Computed values

methylated amorphous SiO2 with 2.8 × 10¹⁴ Si-CH3/cm² and 1.4 × 10¹⁴ OH/cm² (SiOCH model), reaction Ru(tmm)(CO)3 → Ru(tmm)(CO)2* + CO (Ru(tmm)(CO)3 = tricarbonyl(trimethylenemethane)ruthenium) at a full inhibitor layer of (dimethylamino)dimethyl(octyl)silane (bound by SiMe2(nOct)(NMe2) + H* → SiC10H23* + C2H7N; 0.7 per nm²), slab cell with a surface area of 1.45 nm² | r2SCAN+rVV10 (remark: not checked against measurements; one patch of a glass that a learned potential made; the slab may have a lower form) | ΔE_TS (vs. separated reactants): 1.43 eV | energy barrier with respect to the adsorbed state: 1.96 eV | increase in TS energy caused by the inhibitor, relative to the uninhibited surface, each at its best site: 0.23 eV | E(adsorbed products) − E(separated reactants): 1.11 eV | reaction energy from the separated reactants to the separated products: 1.33 eV